{"formula": "tetragonal V3P", "sg": "No. 82", "case": "(100)-oriented surface, 11.6 Å thick film", "xc": "HSE12s", "density of states within about 0.2 eV of the Fermi level [states/eV per atom]": 0.414}
{"formula": "Co3NiCu2", "sg": "P-6m2", "case": "(11-20) surface, 7.4 Å film", "xc": "vdW-DF2", "magnetic moment [μB/atom]": 0.90}
{"formula": "monoclinic Sn2TiS2Se4", "sg": "No. 12", "case": "ultrathin sheet, 2L", "xc": "mBEEF", "ionization potential [eV]": 6.20}
{"formula": "ZrNi2Si2", "sg": "I4/mmm", "case": "Ta substituting for Zr, 1 in 5", "xc": "PET-OMAD-S (machine-learned potential)", "substitution energy [eV]": 1.62}
{"formula": "tetragonal IrLaCaSr2", "sg": "No. 123", "case": "Mn on the Ir site, 1 in every 6 substituted", "xc": "r2SCAN", "density of states within about 0.4 eV of the Fermi level [states/eV per atom]": 0.782, "spin polarisation near the Fermi level [%]": -3.27, "net spin moment of the cell [μB]": 3.762, "largest spin moment on one atom [μB]": 3.920}
{"formula": "tetragonal Ni7Fe5Mn2", "sg": "No. 123", "case": "Ag on the Ni site (site 2 of 4), doped with 14.3% silver", "xc": "TM", "remark": "doubtful", "net spin moment of the cell [μB]": 23.1}
{"formula": "hexagonal Ga2Ti6As", "sg": "No. 189", "case": "Li on the Ga site, doped with 25% lithium", "xc": "r2SCAN", "lattice constant a [Å]": 7.101, "lattice constant c [Å]": 3.374, "mean distance from the doped site to its 9 nearest neighbours [Å]": 2.734, "change in volume per atom [%]": 0.004}
{"formula": "HfMn2", "sg": "P63/mmc", "case": "(10-10) surface, 4.2 Å film", "xc": "SevenNet-0 (machine-learned potential)", "surface energy [J/m2]": 2.24}
{"formula": "orthorhombic Ag13Pd3", "sg": "No. 38", "case": "Au on the Ag site (site 4 of 7), 1 in every 26 substituted", "xc": "HSE06", "remark": "doubtful: it includes the strain energy of another functional's geometry", "substitution energy [eV]": -0.16}
{"formula": "Hf2TiS5Se", "case": "sheet", "xc": "sX-LDA", "calculated widest gap near the Fermi level [eV]": 1.127, "calculated gap between filled and empty levels [eV]": 1.127}
{"formula": "TiNbMo2N4", "sg": "P-6m2", "case": "(11-20) surface, 5.7 Å film", "xc": "PBEsol", "density of states within about 0.2 eV of the Fermi level [states/eV per atom]": 0.667}
{"formula": "tetragonal WZrO4", "sg": "No. 141", "case": "(110)-oriented surface, 3.5 Å thick film", "xc": "r2SCAN", "density of states within about 0.2 eV of the Fermi level [states/eV per atom]": 0.646}
{"formula": "hexagonal SnCo3Nb2", "sg": "No. 194", "xc": "r2SCAN", "formation energy [eV/atom]": 0.02}
{"formula": "rhombohedral Bi2CaS4", "sg": "No. 166", "xc": "vdW-DF2", "hole mass (harmonic mean over directions) [m_e]": 0.945}
{"formula": "Bi2Sb2S3Se3", "case": "P substituting for Sb (6-fold site) in a sheet, 1 in 12", "xc": "HSE06", "remark": "doubtful", "electron affinity [eV]": 4.31}
{"formula": "Nb5Si3", "sg": "Fmmm", "case": "Y substituting for Nb (site 3 of 3), 1 in 20", "xc": "PBEsol", "density of states within about 0.4 eV of the Fermi level [states/eV per atom]": 0.406}
{"formula": "CdAl4SbAs3Se", "sg": "Pm", "xc": "HSE06", "lattice constant a [Å]": 7.152, "lattice constant b [Å]": 4.128, "lattice constant c [Å]": 17.18, "density [g/cm³]": 4.269, "mean distance to the nearest neighbour [Å]": 2.484, "β of the conventional cell [°]": 97.95}
{"formula": "monoclinic CuRaB2O5", "sg": "No. 5", "case": "Al on the Cu site, doped with 20% aluminum", "xc": "HSE06", "net spin moment of the cell [μB]": 3, "largest spin moment on one atom [μB]": 0.753}
{"formula": "Ti6NO", "sg": "P-31c", "case": "(10-10) surface, 8.9 Å film", "xc": "PBEsol", "calculated band gap [eV]": 0.00}
{"formula": "orthorhombic PdScY", "sg": "No. 62", "case": "Au on the Pd site, 1 in every 8 substituted", "xc": "HSE06", "density of states within about 0.4 eV of the Fermi level [states/eV per atom]": 0.822}
{"formula": "tetragonal Pd12VY3", "sg": "No. 123", "case": "neutral vacant Y site (site 2 of 2), cell size N_atoms = 32", "xc": "r2SCAN", "density of states within about 0.4 eV of the Fermi level [states/eV per atom]": 0.669}
{"formula": "hexagonal Ru7B3", "sg": "No. 186", "case": "Cd on the Ru site (site 1 of 3), 1 in every 28 substituted", "xc": "HSE06", "substitution energy [eV]": 1.60}
{"formula": "Pb4SnS5", "sg": "I4/m", "case": "(110) surface, 6.6 Å film", "xc": "HSE06", "calculated smallest direct gap [eV]": 1.472}
{"formula": "orthorhombic SnCdSCl2", "sg": "No. 63", "case": "O on the Cl site, 1 in every 12 substituted", "xc": "HSE06", "remark": "doubtful: it includes the strain energy of another functional's geometry", "substitution energy [eV]": 0.97}
{"formula": "NbW2Mo8", "sg": "C2/m", "case": "(100) surface, 5.6 Å film", "xc": "r2SCAN", "work function [eV]": 3.83}
{"formula": "cubic Cr5MgSe8", "sg": "No. 216", "xc": "PBEsol", "remark": "doubtful: the average over energy may be far from the value at the Fermi level itself, and can even change the other way", "density of states within about 0.4 eV of the Fermi level [states/eV per atom]": 0.304}
{"formula": "Al4P2AsSb", "sg": "I-4", "case": "neutral As-on-Sb antisite, 40-atom cell, from the pure elements", "xc": "PBEsol", "formation energy [eV]": -0.74}
{"formula": "orthorhombic TaTi2Si6", "sg": "No. 21", "case": "Nb on the Ta site, 1 in every 4 substituted", "xc": "rev-vdW-DF2", "density of states within about 0.4 eV of the Fermi level [states/eV per atom]": 0.320}
{"formula": "trigonal Al2MoNb3C2", "sg": "No. 156", "case": "(11-20)-oriented surface, 7.7 Å thick film", "xc": "N12", "work function [eV]": 3.41}
{"formula": "monoclinic HfSrP2O8", "sg": "No. 12", "case": "Ge on the P site, 1 in every 6 substituted", "xc": "PBEsol", "substitution energy [eV]": 5.10}
{"formula": "monoclinic Ta2CaO6", "sg": "No. 12", "case": "(010)-oriented surface, 3.8 Å thick film", "xc": "PBEsol", "calculated smallest direct gap [eV]": 3.376}
{"formula": "tetragonal Ga4PtRh", "sg": "No. 123", "case": "neutral Pt on the Rh site, cell size N_atoms = 48", "xc": "r2SCAN", "remark": "doubtful", "density of states within about 0.4 eV of the Fermi level [states/eV per atom]": 0.424}